PBEsol ΔSCF on r2SCAN+rVV10 geometries gives a surface Pt atom (bonded to 9 Pt, and to C of the adsorbate; 0.2 Å above the adsorbate-free surface's top heavy atom; one of 2 alike) beside the adsorbed product of the step Ru(dmbd)(CO)3 → Ru(dmbd)(CO)2* + CO* (dmbd = 2,3-dimethylbutadiene) on bare Pt(111) (coverage 0.94 per nm²) (remark: its lab check passed, but had no case like this; the program warned about the relaxation's electronic state; the product may have lower forms) a Pt 4f7/2 BE (vs. EF, one-point calibration to experiment) of 71.59 eV and a Pt 4f7/2 CLS relative to the substrate component of 0.53 eV.